Simulation summary

Formula & Case & Functional & Remark & Result \\
\hline
a-SiO2 with a surface OH coverage of 4.1 per nm² & reaction PhSH → SPh* + H* (by S-H scission, opening one of the surface's Si-O bonds; PhSH = benzenethiol), A = 1.45 nm² per cell & optB88-vdW//r²SCAN+rVV10 & not checked against measurements; one patch of a glass that a learned potential made; the slab has a lower form & reaction energy (from the separated reactants to the adsorbed products) 0.06 eV \\
amorphous InGaZnO4 & In atom (bonded to 5 O and 1 H; to 5 O without the defect; 2.17 Å from the defect) at an O vacancy holding two H (charge 0; as two H on metals; the missing O was bonded to 1 In, 1 Ga and 1 Zn; nearest metals Ga at 1.9 Å, Zn at 2.3 Å, In at 2.5 Å, Ga at 2.8 Å and Ga at 3.1 Å) & LAK on r²SCAN geometries & such values missed their lab check, which had only other elements; a learned potential made the glass; includes a lasting rearrangement of the glass & quadrupole coupling C_Q of ¹¹⁵In 202 MHz \\